Computed values

trigonal Hf3V8W in P3m1
functional: DFT (r2SCAN)
calculated energy gap including spin-orbit interaction: 0.00 eV

Ba6Gd2W3O18 in R-3m
functional: hybrid DFT (HSE06)
calculated E_g^dir: 4.15 eV
calculated energy gap including spin-orbit interaction: 4.03 eV

triclinic KMnSn2Cl8 in P-1
functional: r2SCAN+U+rVV10
minimum manganese–chlorine bond distance d_min: 2.29 angstrom
minimum tin–chlorine bond distance d_min: 2.57 angstrom
minimum potassium–chlorine bond distance d_min: 3.19 angstrom

rhombohedral MgInTe2 in R-3m
functional: r2SCAN+rVV10
density of states at the Fermi energy including spin-orbit interaction: 0.26 per eV per atom

triclinic SrCaCr(PO4)2 in P-1
functional: r2SCAN+U
logarithmic volume derivative of the magnetic moment: 0.37
bulk modulus B: 73.4 GPa

triclinic K2SnSe3 in P-1
functional: r2SCAN+rVV10
bulk elastic modulus: 17 GPa

triclinic C15H12CdN4O4 in P-1
functional: r2SCAN+rVV10 shifted to the HSE06 gap
optical absorption edge at 1 μm⁻¹ (direct transitions only): 4.27 eV
calculated absorption threshold measured from the band-gap energy: 0.03 eV
optical absorption edge at 10 μm⁻¹ (direct transitions only): 4.89 eV
direct-transition absorption coefficient α(589 nm): 0.00 per μm
ideal PCE at 0.5 μm absorber thickness (direct transitions only): 0.0 %

hexagonal Li2TaNbS4 in P-6m2
functional: hybrid DFT (HSE06)
calculated energy band gap: 1.09 eV

orthorhombic iron mononitride in Pmmn
functional: DFT (r2SCAN)
remark: With all its spins parallel, the crystal lies 230 meV per spin above this order in r2SCAN, which is far less than in the model. So its spins don't follow the model, and none of these values can be relied on
Curie-Weiss temperature θ_CW: -3350 K

rhombohedral Hf2BBi in R-3m
functional: DFT (r2SCAN)
average QTAIM atomic volume of Hf: 14.7 Å³
average QTAIM atomic volume of B: 17.2 Å³
average QTAIM atomic volume of Bi: 31.1 Å³

monoclinic KLiZn2Cl6 in C2/c
functional: r2SCAN+rVV10
average QTAIM atomic volume of K: 20.3 Å³
average QTAIM atomic volume of Li: 3.7 Å³
average QTAIM atomic volume of Zn: 12.8 Å³
average QTAIM atomic volume of Cl: 33.9 Å³

tetragonal Ba2Ga3Te6O16F5 in P4/mbm
functional: DFT (r2SCAN)
E_form: -1.96 eV/atom

Mg8Pt2Au in C2/m
functional: DFT (r2SCAN)
average QTAIM atomic volume of Mg: 7.2 Å³
average QTAIM atomic volume of Pt: 50.3 Å³
average QTAIM atomic volume of Au: 49.7 Å³

orthorhombic EuIr2Ga8 in Pbam
functional: DFT (r2SCAN)
volume per atom: 17.4 Å3/atom

LaMgCuP2 in P3m1
functional: DFT (r2SCAN)
energy separation ΔE to the next valence band: 0.00 eV

monoclinic Y6C2TeS3 in C2/m
functional: DFT (r2SCAN)
average interband contribution to Im(ε) in the 800–2500 nm range: 7.6